First-principles data

With hybrid DFT (HSE06), we obtain for NaMoO3F [P21/m] an electronic permittivity of 2.95, a lowest optical vibration at Γ of 73 cm⁻¹ and a highest vibration at Γ, with the longitudinal shift of 1063 cm⁻¹.

With DFT-PBEsol, we obtain for Cs2PoSeS [Imm2] an electronic permittivity of 6.83, a lowest optical vibration at Γ of 34 cm⁻¹, a highest vibration at Γ, with the longitudinal shift of 242 cm⁻¹ and a mean frequency of the polar vibrations of 80 cm⁻¹.